When ZnBeTe₂ (#33) is calculated with HSE, the cell volume per atom is 25 Å^3/atom.
When AcMgI5 (P2/m) is calculated with r2SCAN+rVV10, the cell volume per atom is 42 Å^3/atom.
We ran r²SCAN on Ir₂AlSi (#139) and found that its cell volume per atom is 13 Å^3/atom.
When Li₆SnGe₂O₉ (#5) is calculated with r²SCAN, the cell volume per atom is 9 Å^3/atom.